DFT results

clean Ru(0001) vs. amorphous TiO2 with 4.1 OH/nm², initial uptake of RuO4 with no inhibitor, precursor pressure of 10 Pa by transition-state theory on r2SCAN+rVV10 (no better than guessing on published processes) (remark: this method missed its lab check on sticking probabilities; first steps on ideal surfaces, not a film's selectivity; one patch of a glass that a learned potential made; the limits are for a further step that takes 1 s or no time; this approach missed its lab check on selectivity; uptake on Ru(0001) may be too high) -> lower limit of log10 of the uptake rate on Ru(0001) over that on TiO2 (150 °C) 11.1, lower limit of log10 of the uptake rate on Ru(0001) over that on TiO2 (250 °C) 9.9, lower limit of log10 of the uptake rate on Ru(0001) over that on TiO2 (350 °C) 9.1, upper limit of log10 of the uptake rate on Ru(0001) over that on TiO2 (150 °C) 19.6, upper limit of log10 of the uptake rate on Ru(0001) over that on TiO2 (250 °C) 19.3, upper limit of log10 of the uptake rate on Ru(0001) over that on TiO2 (350 °C) 19.0